Simulation summary

compound	symmetry	theory	result
NaBCl₄	#121	DFT-r2SCAN	average partial charge on sodium by Bader partitioning 0.91 e; average partial charge on boron by Bader partitioning 2.04 e; average partial charge on chlorine by Bader partitioning -0.74 e
Ni₂Mg₂Ge₃	#12	DFT-r2SCAN	average partial charge on magnesium by Bader partitioning 1.59 e; average partial charge on nickel by Bader partitioning -0.83 e; average partial charge on germanium by Bader partitioning -0.51 e
Ba2Nd2Co4O11	P2/m	r2SCAN+U	average partial charge on barium by Bader partitioning 1.57 e; average partial charge on neodymium by Bader partitioning 2.23 e; average partial charge on cobalt by Bader partitioning 1.55 e; average partial charge on oxygen by Bader partitioning -1.26 e
chalcopyrite BeSnAs2	I-42d	DFT-r2SCAN	average partial charge on beryllium by Bader partitioning 1.57 e; average partial charge on tin by Bader partitioning 0.80 e; average partial charge on arsenic by Bader partitioning -1.19 e
Sn₄Ag₃CaSr₂	#115	DFT-r2SCAN	average partial charge on strontium by Bader partitioning 1.41 e; average partial charge on calcium by Bader partitioning 1.35 e; average partial charge on silver by Bader partitioning -0.60 e; average partial charge on tin by Bader partitioning -0.60 e
Sn₃RbAs₃	#62	r2SCAN+rVV10	average partial charge on rubidium by Bader partitioning 0.77 e; average partial charge on tin by Bader partitioning 0.54 e; average partial charge on arsenic by Bader partitioning -0.79 e
RhNbTiHf	#99	DFT-r2SCAN	average partial charge on hafnium by Bader partitioning 1.09 e; average partial charge on titanium by Bader partitioning 1.11 e; average partial charge on niobium by Bader partitioning -0.59 e; average partial charge on rhodium by Bader partitioning -1.60 e
ZrFe5B2	Immm	DFT-r2SCAN	average partial charge on zirconium by Bader partitioning 1.67 e; average partial charge on iron by Bader partitioning 0.07 e; average partial charge on boron by Bader partitioning -1.02 e
PdLa₂O₂	#139	DFT-r2SCAN	average partial charge on lanthanum by Bader partitioning 1.95 e; average partial charge on palladium by Bader partitioning -1.23 e; average partial charge on oxygen by Bader partitioning -1.34 e
Sc6GeAs2Se3	C2/m	DFT-r2SCAN	average partial charge on scandium by Bader partitioning 1.64 e; average partial charge on germanium by Bader partitioning -1.92 e; average partial charge on arsenic by Bader partitioning -1.80 e; average partial charge on selenium by Bader partitioning -1.44 e
KIn2I3	I4/mmm	r2SCAN+rVV10	average partial charge on potassium by Bader partitioning 0.82 e; average partial charge on indium by Bader partitioning 0.63 e; average partial charge on iodine by Bader partitioning -0.69 e
AuMgSr	#62	DFT-r2SCAN	average partial charge on strontium by Bader partitioning 1.32 e; average partial charge on magnesium by Bader partitioning 1.25 e; average partial charge on gold by Bader partitioning -2.57 e
ZnLa₃	#123	DFT-r2SCAN	average partial charge on lanthanum by Bader partitioning 0.43 e; average partial charge on zinc by Bader partitioning -1.29 e
KPaGeO5	C2/c	DFT-r2SCAN	average partial charge on potassium by Bader partitioning 0.86 e; average partial charge on protactinium by Bader partitioning 3.04 e; average partial charge on germanium by Bader partitioning 2.47 e; average partial charge on oxygen by Bader partitioning -1.27 e
Pt₃LiB	#189	DFT-r2SCAN	average partial charge on lithium by Bader partitioning 0.89 e; average partial charge on platinum by Bader partitioning -0.45 e; average partial charge on boron by Bader partitioning 0.47 e
YSc3Rh2	Pmc21	DFT-r2SCAN	average partial charge on yttrium by Bader partitioning 1.50 e; average partial charge on scandium by Bader partitioning 1.38 e; average partial charge on rhodium by Bader partitioning -2.82 e
Ta₅ScC₄	#12	DFT-r2SCAN	average partial charge on scandium by Bader partitioning 1.67 e; average partial charge on tantalum by Bader partitioning 1.28 e; average partial charge on carbon by Bader partitioning -2.01 e
Sn₂AgTe₄	#166	r2SCAN+rVV10	average partial charge on silver by Bader partitioning 0.18 e; average partial charge on tin by Bader partitioning 0.78 e; average partial charge on tellurium by Bader partitioning -0.44 e
C₁₇H₁₃F₄NO	#2	r2SCAN+rVV10	average partial charge on carbon by Bader partitioning 0.26 e; average partial charge on hydrogen by Bader partitioning 0.07 e; average partial charge on oxygen by Bader partitioning -1.14 e; average partial charge on nitrogen by Bader partitioning -1.34 e; average partial charge on fluorine by Bader partitioning -0.68 e
C₁₉H₁₂F₆O	#7	r2SCAN+rVV10	average partial charge on carbon by Bader partitioning 0.23 e; average partial charge on hydrogen by Bader partitioning 0.08 e; average partial charge on oxygen by Bader partitioning -1.18 e; average partial charge on fluorine by Bader partitioning -0.68 e
Ag2Cr3TaS8	P1	DFT-r2SCAN	average partial charge on silver by Bader partitioning 0.45 e; average partial charge on chromium by Bader partitioning 1.40 e; average partial charge on tantalum by Bader partitioning 2.21 e; average partial charge on sulfur by Bader partitioning -0.91 e
ZnP₂S₆	#15	DFT-r2SCAN	average partial charge on zinc by Bader partitioning 0.98 e; average partial charge on phosphorus by Bader partitioning 1.59 e; average partial charge on sulfur by Bader partitioning -0.70 e
Sn₂InBa₂	#12	DFT-r2SCAN	average partial charge on barium by Bader partitioning 1.19 e; average partial charge on indium by Bader partitioning -0.26 e; average partial charge on tin by Bader partitioning -1.06 e
YbKSiS₄	#4	DFT-r2SCAN	average partial charge on potassium by Bader partitioning 0.86 e; average partial charge on ytterbium by Bader partitioning 1.88 e; average partial charge on silicon by Bader partitioning 2.72 e; average partial charge on sulfur by Bader partitioning -1.36 e
GaAg₃Ca₄	#25	DFT-r2SCAN	average partial charge on calcium by Bader partitioning 1.34 e; average partial charge on silver by Bader partitioning -1.35 e; average partial charge on gallium by Bader partitioning -1.32 e
Ca₂SrBaSe₄	#10	r2SCAN+rVV10	average partial charge on barium by Bader partitioning 1.40 e; average partial charge on strontium by Bader partitioning 1.51 e; average partial charge on calcium by Bader partitioning 1.51 e; average partial charge on selenium by Bader partitioning -1.48 e
NiNbB₃	#63	DFT-r2SCAN	average partial charge on niobium by Bader partitioning 1.47 e; average partial charge on nickel by Bader partitioning 0.25 e; average partial charge on boron by Bader partitioning -0.57 e
Ta3PdAg	I4mm	DFT-r2SCAN	average partial charge on tantalum by Bader partitioning 0.45 e; average partial charge on palladium by Bader partitioning -0.85 e; average partial charge on silver by Bader partitioning -0.52 e
GaIn₃IrCa	#51	DFT-r2SCAN	average partial charge on calcium by Bader partitioning 1.38 e; average partial charge on iridium by Bader partitioning -1.45 e; average partial charge on indium by Bader partitioning 0.09 e; average partial charge on gallium by Bader partitioning -0.20 e
Ag2Ni2O5	Fmmm	r2SCAN+U	average partial charge on silver by Bader partitioning 0.92 e; average partial charge on nickel by Bader partitioning 1.40 e; average partial charge on oxygen by Bader partitioning -0.93 e
Zn₂Au₄La₃	#38	DFT-r2SCAN	average partial charge on lanthanum by Bader partitioning 1.56 e; average partial charge on gold by Bader partitioning -1.18 e; average partial charge on zinc by Bader partitioning 0.02 e
MnFe₃V₂P₆O₂₄	#1	r2SCAN+U	average partial charge on manganese by Bader partitioning 1.97 e; average partial charge on iron by Bader partitioning 2.04 e; average partial charge on vanadium by Bader partitioning 2.07 e; average partial charge on phosphorus by Bader partitioning 3.90 e; average partial charge on oxygen by Bader partitioning -1.49 e